Computed values

Q: What does r2SCAN give for the (11-23) surface of Ba3P2Te6 (space group R-3c)?
A: The surface energy is 0.25 J/m².

Q: What does r2SCAN give for a (010)-oriented triclinic Ca15Hf2Ti13Tc2O48 surface (space group P1) (remark: may be polar)?
A: The surface energy is 1.17 J/m².